r2SCAN+rVV10 with HSE06 band edges predicts that N on Se's site in MgCdZn2Se4 [I-42m] (in the growth that favours it most) (remark: further charges may be stable) has a defect formation energy E^f for a mid-gap Fermi level of 2.12 eV.
PBE0 predicts that the complex formed by an interstitial Li atom and Ba incorporated on the Hf sublattice (Li_{i}–Ba_{Hf}) in monoclinic HfO2 [P2_1/c, monoclinic] has a metastable (-1/0) defect level above the top of the valence band of 1.72 eV.
r2SCAN+rVV10 gives the (001) surface of Rb2AgNbS4 [Fddd] (ending in Rb over 2 S) an outward displacement of the outermost Rb atoms relative to the slab centre of -0.08 Å.
HSE gives a statistically disordered mixed crystal of CdGeAsP [I-42d, tetragonal] a calculated band gap with SOC of 1.07 eV and a calculated band gap bowing parameter of 0.17 eV.
r²SCAN gives the (0 1 0) CaCuIn2 surface [Cmcm, orthorhombic] (outermost layer Ca, subsurface 2 In) a mean in-plane tensile surface stress of 0.3 N/m.
r²SCAN predicts that the (0 0 1) V3Ir2Pt surface [P4/mmm, tetragonal] (outermost layer Pt, subsurface V) has an E_vac − EF of 4.7 eV.
r2SCAN with HSE06 band edges gives Sn on Sb's site in BaSbO(BO3) [Pnma] (remark: further charges may be stable) a 0–0 transition energy for electron capture starting from charge state 0 of 3.24 eV, a dFC (electron capture, initial charge state 0) of 1.34 eV, a mean phonon energy ħω for electron capture at q = 0 of 51 meV, a lower-bound estimate of the Huang–Rhys parameter S for electron trapping in charge state 0 of 26.2, a classical barrier for electron capture by multiphonon emission at a center of charge 0 of 0.67 eV and a PL peak position for radiative electron capture by the 0 charge state of 1.90 eV.
r2SCAN+rVV10 with HSE06 band edges predicts that a S vacancy (V_{S}) in SbPS4 [P-1, triclinic] (2i site, fractional coordinates 0.2, 0.87, 0.75, growth regime where this defect forms most readily) (remark: further charges may be stable) has a formation energy E_f of the defect with charge +2 for a Fermi level at the top of the valence band of -0.27 eV, a formation energy E_f of the defect with charge +1 for a Fermi level at the top of the valence band of 0.75 eV, a formation energy E_f of the defect with charge 0 for a Fermi level at the top of the valence band of 0.99 eV, a formation energy E_f of the defect with charge -1 for a Fermi level at the top of the valence band of 3.07 eV and a formation energy E_f of the defect with charge -2 for a Fermi level at the top of the valence band of 5.56 eV.
r2SCAN with HSE06 band edges gives Br incorporated on the S sublattice (Br_{S}) in Th2S5 [Pbcn, orthorhombic] (Wyckoff position 4c at (0, 0.75, 0.25), growth conditions giving the defect its lowest formation energy) a formation energy E_f of the defect with charge +1 for a Fermi level at the top of the valence band of -0.12 eV and a formation energy E_f of the defect with charge -1 for a Fermi level at the top of the valence band of 4.25 eV.
r²SCAN predicts that the (1 1 1) half-Heusler ScPdSb surface (outermost layer Sc, subsurface Pd) has an E_vac − EF of 3.4 eV.
r²SCAN predicts that the (0 0 1) Mn3Co surface [Immm, orthorhombic] (outermost layer MnCo, subsurface 2 Mn) has an E_vac − EF of 4.3 eV.
r2SCAN+rVV10 gives the (0 1 0) Zn4MnTe5 surface [Cm, monoclinic] (outermost layer Zn4MnTe5, subsurface Zn4MnTe5) an outward displacement of the outermost Mn atoms relative to the slab centre of -0.59 Å and an outward displacement of the outermost Zn atoms relative to the slab centre of -0.55 Å.